missing O atom with F added, near the boundary of amorphous HfO2 on amorphous In3GaZn2O8, d_int = 0.0 Å (in a-HfO2, from interface #2) | r²SCAN (remark: one site in one model; includes a wider rearrangement of the stack; a lower structure may be missing; not checked against measurements) | defect passivation energy, F2 molecule reference, mid-gap Fermi level of amorphous In3GaZn2O8 (negative = energy released): -3.56 eV | DFT reaction energy of HF passivation with 1/2 H2 by-product, E_F at mid-gap in amorphous In3GaZn2O8 (negative values exothermic): -0.75 eV
Si dangling bond (backed by two Si and one Ge) with added F near the interface of HfO2/SiO2 on Si0.5Ge0.5(001) strained to Si, 0.6 Å beneath interface 1 in Si0.5Ge0.5, upper (001) Si0.5Ge0.5–SiO2 interface | HSE (remark: one site in one model; the site was built around H, so may be tight; a lower structure may be missing; not checked against measurements) | passivation reaction energy relative to F2 molecules, with the Fermi level at Si0.5Ge0.5 midgap (negative if exothermic): -4.83 eV | passivation reaction energy (negative if exothermic) from HF, releasing 1/2 H2 (Fermi level at mid-gap of Si0.5Ge0.5): -1.93 eV
single oxygen vacancy with 2 extra F near the amorphous SiO2/amorphous InGaZnO4 heterointerface (model 2), d_int = 1.2 Å (in a-InGaZnO4, from interface #1) | HSE (remark: one site in one model; the defect moves or rebonds away from this site; a nearby site is lower; a lower structure may be missing; not checked against measurements) | defect passivation energy, F2 molecule reference, mid-gap Fermi level of amorphous InGaZnO4 (negative = energy released): -4.63 eV | E_pass for passivation with 2 HF molecules and H2 evolution, negative if exothermic, E_F = midgap of amorphous InGaZnO4: 1.18 eV
O vacancy with 2 added F atoms near the amorphous HfO2/amorphous InGa3Zn2O8 interface, d_int = 1.4 Å (in a-InGa3Zn2O8, from interface #1) | r²SCAN (remark: one site in one model; includes a wider rearrangement of the stack; a lower structure may be missing; not checked against measurements) | defect passivation energy, F2 molecule reference, mid-gap Fermi level of amorphous InGa3Zn2O8 (negative = energy released): -4.55 eV | E_pass for passivation with 2 HF molecules and H2 evolution, negative if exothermic, E_F = midgap of amorphous InGa3Zn2O8: 1.09 eV
F added to a threefold-coordinated Si atom (bonded to three C) near the interface of SiO2 with the polar surfaces of 4H-SiC (model 3), 0.7 Å deep in 4H-SiC, interface 1, Si-face (0001) 4H-SiC/SiO2 | HSE (remark: one site in one model; the site was built around H, so may be tight; a lower structure may be missing; not checked against measurements) | passivation reaction energy referenced to F2 molecules, with the Fermi level at midgap of 4H-SiC (negative = exothermic): -5.69 eV | passivation reaction energy (negative if exothermic) from HF, releasing 1/2 H2 (Fermi level at mid-gap of 4H-SiC): -2.79 eV
Sn_Ga with added F near the a-Al2O3/a-InGaZnO4 interface, d_int = 2.5 Å (in a-InGaZnO4, from interface #1) | HSE (remark: one site in one model; includes a wider rearrangement of the stack; not checked against measurements) | defect passivation energy, F2 molecule reference, mid-gap Fermi level of amorphous InGaZnO4 (negative = energy released): -2.06 eV | DFT reaction energy of HF passivation with 1/2 H2 by-product, E_F at mid-gap in amorphous InGaZnO4 (negative values exothermic): 0.84 eV
O vacancy with added F near the interface of orthorhombic Hf0.5Zr0.5O2(100) on amorphous SiO2, 0.7 Å from interface 1, on the orthorhombic Hf0.5Zr0.5O2 side | HISS (remark: one site in one model; not checked against measurements) | passivation reaction energy (negative if exothermic) exchanging atoms with F2 molecules (Fermi level at mid-gap of orthorhombic Hf0.5Zr0.5O2): -4.56 eV | passivation reaction energy (negative if exothermic) from HF, releasing 1/2 H2 (Fermi level at mid-gap of orthorhombic Hf0.5Zr0.5O2): -1.52 eV
missing O atom with F added, near the boundary of amorphous HfO2 on amorphous In2O3, d_int = 0.0 Å (in a-HfO2, from interface #1) | HISS (remark: one site in one model; a lower structure may be missing; not checked against measurements) | defect passivation energy, F2 molecule reference, mid-gap Fermi level of amorphous In2O3 (negative = energy released): -3.47 eV | DFT reaction energy of HF passivation with 1/2 H2 by-product, E_F at mid-gap in amorphous In2O3 (negative values exothermic): -0.42 eV
SiO2 on Si(001) (model 3), Si dangling bond (backed by three Si, a centre of the Pb family) with added F near the interface, 0.9 Å into the Si from interface 1 | HSE (remark: one site in one model; the site was built around H, so may be tight; a lower structure may be missing; not checked against measurements) | passivation energy E_pass vs. molecular F2 (E_F = E_v + E_g/2 of Si, exothermic if negative): -4.84 eV | passivation energy with HF, releasing 1/2 H2 (negative if exothermic, Fermi level at Si midgap): -1.93 eV
Ge dangling bond (backed by two Si and one Ge) with added F near the interface of SiO2 on relaxed Si0.25Ge0.75(001), at a depth of 0.9 Å in the Si0.25Ge0.75 from interface 1 | HSE (remark: one site in one model; the site was built around H, so may be tight; a lower structure may be missing; not checked against measurements) | passivation reaction energy relative to F2 molecules, with the Fermi level at Si0.25Ge0.75 midgap (negative if exothermic): -3.88 eV | passivation reaction energy (negative if exothermic) from HF, releasing 1/2 H2 (Fermi level at mid-gap of Si0.25Ge0.75): -0.97 eV
a Ga dangling bond (backed by three N) with added F near the interface of SiO2 on the polar faces of Al0.25Ga0.75N, 0.6 Å into the Al0.25Ga0.75N from interface 1, the metal face, (0001), of Al0.25Ga0.75N against SiO2 | HISS (remark: one site in one model; the site was built around H, so may be tight; a lower structure may be missing; the passivant also bonds to other atoms; not checked against measurements) | passivation reaction energy relative to F2 molecules, with the Fermi level at Al0.25Ga0.75N midgap (negative if exothermic): -3.57 eV | passivation reaction energy (negative if exothermic) from HF, releasing 1/2 H2 (Fermi level at mid-gap of Al0.25Ga0.75N): -0.52 eV
an As dangling bond (backed by one As, one Ga and one In) with added F near the interface of Al2O3 on As-terminated In0.5Ga0.5As(001), 1.3 Å into the In0.5Ga0.5As from interface 2, the lower As-terminated (001) face of In0.5Ga0.5As against Al2O3 | r²SCAN (remark: one site in one model; the site was built around H, so may be tight; a lower structure may be missing; the passivant doesn't stay bonded at the defect; the defect moves or rebonds away from this site; not checked against measurements) | passivation reaction energy relative to F2 molecules, with the Fermi level at In0.5Ga0.5As midgap (negative if exothermic): -3.51 eV | passivation reaction energy (negative if exothermic) from HF, releasing 1/2 H2 (Fermi level at mid-gap of In0.5Ga0.5As): -0.69 eV
missing O atom with F added, near the boundary of amorphous HfO2 on amorphous InGaZn4O7, d_int = 5.4 Å (in a-HfO2, from interface #1) | HSE (remark: one site in one model; the defect moves or rebonds away from this site; a lower structure may be missing; not checked against measurements) | defect passivation energy, F2 molecule reference, mid-gap Fermi level of amorphous InGaZn4O7 (negative = energy released): -1.92 eV | DFT reaction energy of HF passivation with 1/2 H2 by-product, E_F at mid-gap in amorphous InGaZn4O7 (negative values exothermic): 0.98 eV
O vacancy with added F near the interface of Al2O3 on Al0.25Ga0.75N(0001), 0.8 Å inside the a-Al2O3 layer, measured from interface 1 with the Ga-face (0001) of Al0.25Ga0.75N | HISS (remark: one site in one model; a nearby site is lower; a lower state of another sort isn't counted; a lower structure may be missing; not checked against measurements) | passivation reaction energy relative to F2 molecules, with the Fermi level at Al0.25Ga0.75N midgap (negative if exothermic): -5.41 eV | passivation reaction energy (negative if exothermic) from HF, releasing 1/2 H2 (Fermi level at mid-gap of Al0.25Ga0.75N): -2.37 eV
O vacancy with 2 added F atoms near the amorphous HfO2/amorphous InGaZnO4 interface, d_int = 2.4 Å (in a-InGaZnO4, from interface #1) | r²SCAN (remark: one site in one model; includes a wider rearrangement of the stack; a lower structure may be missing; not checked against measurements) | defect passivation energy, F2 molecule reference, mid-gap Fermi level of amorphous InGaZnO4 (negative = energy released): -5.33 eV | E_pass for passivation with 2 HF molecules and H2 evolution, negative if exothermic, E_F = midgap of amorphous InGaZnO4: 0.30 eV
SiO2 on Si0.75Ge0.25(110) strained to Si, Si dangling bond (backed by three Si, a centre of the Pb family) with added F near the interface, 1.0 Å into the Si0.75Ge0.25 from interface 1 | HSE (remark: one site in one model; the site was built around H, so may be tight; a lower structure may be missing; not checked against measurements) | passivation reaction energy relative to F2 molecules, with the Fermi level at Si0.75Ge0.25 midgap (negative if exothermic): -4.84 eV | passivation reaction energy (negative if exothermic) from HF, releasing 1/2 H2 (Fermi level at mid-gap of Si0.75Ge0.25): -1.93 eV
O vacancy with 2 added F atoms near the amorphous Al2O3/amorphous In3GaZn2O8 interface, d_int = 5.2 Å (in a-Al2O3, from interface #1) | HSE (remark: one site in one model; a nearby site is lower; a lower state of another sort isn't counted; a lower structure may be missing; not checked against measurements) | defect passivation energy, F2 molecule reference, mid-gap Fermi level of amorphous In3GaZn2O8 (negative = energy released): -5.55 eV | E_pass for passivation with 2 HF molecules and H2 evolution, negative if exothermic, E_F = midgap of amorphous In3GaZn2O8: 0.26 eV
F-terminated Ge dangling bond (Ge2O≡Ge-F) near the Al2O3/Ge(001) interface, 0.2 Å deep in Ge, interface 2, bottom Ge(001)/Al2O3 interface | HISS (remark: one site in one model; the site was built around H, so may be tight; a lower structure may be missing; not checked against measurements) | passivation energy E_pass vs. molecular F2 (E_F = E_v + E_g/2 of Ge, exothermic if negative): -3.62 eV | passivation energy with HF, releasing 1/2 H2 (negative if exothermic, Fermi level at Ge midgap): -0.58 eV
(001) silicon with a Si4O5N2 overlayer, Si dangling bond (backed by three Si, a model of the Pb1 centre) with added F near the interface, 1.1 Å from interface 2 on the Si side | r²SCAN (remark: one site in one model; the site was built around H, so may be tight; a lower structure may be missing; not checked against measurements) | passivation energy E_pass vs. molecular F2 (E_F = E_v + E_g/2 of Si, exothermic if negative): -4.63 eV | passivation energy with HF, releasing 1/2 H2 (negative if exothermic, Fermi level at Si midgap): -1.81 eV
missing O atom with F added, near the boundary of amorphous Al2O3 on amorphous InGaZn4O7, d_int = 0.4 Å (in a-Al2O3, from interface #2) | HISS (remark: one site in one model; a nearby site is lower; a lower state of another sort isn't counted; includes a wider rearrangement of the stack; an unsure charge correction; a lower structure may be missing; not checked against measurements) | defect passivation energy, F2 molecule reference, mid-gap Fermi level of amorphous InGaZn4O7 (negative = energy released): -3.20 eV | DFT reaction energy of HF passivation with 1/2 H2 by-product, E_F at mid-gap in amorphous InGaZn4O7 (negative values exothermic): -0.16 eV
Si dangling bond (backed by two Ge and one Si) with added F near the interface of HfO2/SiO2 on Si0.75Ge0.25(001) strained to Si, 0.6 Å into the Si0.75Ge0.25 from interface 4, lower (001) face of Si0.75Ge0.25 against SiO2 | HISS (remark: one site in one model; the site was built around H, so may be tight; a lower structure may be missing; not checked against measurements) | passivation reaction energy relative to F2 molecules, with the Fermi level at Si0.75Ge0.25 midgap (negative if exothermic): -4.84 eV | passivation reaction energy (negative if exothermic) from HF, releasing 1/2 H2 (Fermi level at mid-gap of Si0.75Ge0.25): -1.80 eV
an O vacancy with added 2 F near the interface of amorphous Al2O3 on bixbyite In2O3(001), 1.2 Å into the amorphous Al2O3 from interface 1 | HISS (remark: one site in one model; a lower structure may be missing; not checked against measurements) | ΔE_pass (vs. molecular F2, E_F at bixbyite In2O3 midgap, negative if exothermic): -4.74 eV | passivation reaction energy (negative if exothermic) from 2 HF, releasing H2 (Fermi level at mid-gap of bixbyite In2O3): 1.34 eV